| Formula | Space group | Case | Functional | Remark | Substitution energy [eV] |
|---|---|---|---|---|---|
| La5Rh2Bi | #69 | Pb dopant on a Bi site, 1/4 substitution | DFT (PBEsol) | - | 0.61 |
| Ti6Ga2P | P-62m | Hf substituting for Ti (12-fold site), 1 in 18 | r2SCAN meta-GGA | - | 0.45 |
| RbZn4P3 | #166 | S dopant on a P site (4-fold site), 1/12 substitution | vdW-DF-cx | doubtful: it includes the strain energy of another functional's geometry | -1.12 |
| ordered BeSe0.25Te0.75 | #115 | As dopant on a Se site, 1/8 substitution | HSE06 hybrid DFT | doubtful: it includes the strain energy of another functional's geometry | 2.29 |
| A15 Mo3Ge | - | Sb dopant on a Ge site, 1/8 substitution | DFT-LDA | doubtful: it includes the strain energy of another functional's geometry | 1.25 |
| Ba2Zn2Al | #12 | Li dopant on a Zn site (9-fold site), 1/12 substitution | PET-OMAD-S (machine-learned potential) | - | 0.44 |
| V3Cr2 | #139 | Fe dopant on a Cr site, 1/10 substitution | r2SCAN meta-GGA | - | -0.59 |
| In3Ga3B2As8 | Pm | Si substituting for In (site 1 of 3), 1 in 6 | r2SCAN meta-GGA | doubtful | 1.02 |
| Nb4AsP3 | Pm | Se substituting for As (site 2 of 2), 1 in 4 | HSE06 hybrid DFT | doubtful: it includes the strain energy of another functional's geometry | -0.10 |
| zinc sulfide (ZnS) | #156 | Si dopant on a S site (site 6 of 8), 1/24 substitution | SOGGA | doubtful: it includes the strain energy of another functional's geometry | 4.54 |
| Pd12Au3Bi | #123 | Ag dopant on a Pd site (site 3 of 5), 1/24 substitution | r2SCAN+SOC | doubtful: it includes the strain energy of another functional's geometry | -0.13 |
| NbAuAl | #187 | Zn dopant on an Al site, 1/12 substitution | r2SCAN+SOC | doubtful: it includes the strain energy of another functional's geometry | 0.55 |